Simulation summary

DFT-r2SCAN run on La2Zn2Sn (space group Cmmm) finished: states at Fermi level with spin-orbit coupling = 0.71 per eV per atom
DFT-r2SCAN run on tetragonal FeGe3Ta4 (space group I4/mcm) finished: states at Fermi level with spin-orbit coupling = 0.43 per eV per atom
r2SCAN+rVV10 run on monoclinic Cr2Rb2Se6Sn (space group C2/m) finished: hole mass (along b) = 0.54 m_e, hole mass (along a) = 0.87 m_e
DFT-r2SCAN run on tetragonal La2Pd4PtSn3 (space group P-4m2) finished: states at Fermi level with spin-orbit coupling = 0.56 per eV per atom